1. Cl4Hg3S2Zn (No. 186): r2SCAN energy of formation -0.8 eV per atom
2. F3Sb (No. 15): the Bethe-Salpeter equation (on r2SCAN's bands) binding energy of the lowest singlet exciton by the Bethe-Salpeter equation 1.539 eV, height of the first bright exciton above the lowest singlet 0.000 meV, total oscillator strength of the first bright exciton 7.63 per nm³, best-polarised oscillator strength of the first bright exciton 22.9 per nm³, height of the lowest singlet exciton above the lowest triplet 1063.7 meV
3. K2LiS (No. 129): PBEsol density 1.53 g/cm³, states at Fermi level 0.23 per eV per atom
4. CaCN2 (R-3m): G₀W₀@r2SCAN least direct gap by G0W0 from r2SCAN 6.60 eV, excess of the least direct gap over the band gap by G0W0 from r2SCAN 0.68 eV
5. Ti2NbHgC (P4/mmm): PBE volume 16 Å³ per atom
6. BaGe3Pd (No. 107): r2SCAN, for the best-conducting or the mean polarisation energy of the lowest plasmon for the best-conducting or the mean polarisation 12.72 eV
7. FeRh3 (Pm-3m): r2SCAN energy of formation -0.1 eV per atom
8. SbTeTh (No. 129): r2SCAN share of sunlight that a flat surface absorbs 55 %, plasmonic quality −ε1/ε2 at 633 nm 0.00, reflectance at 633 nm 31 %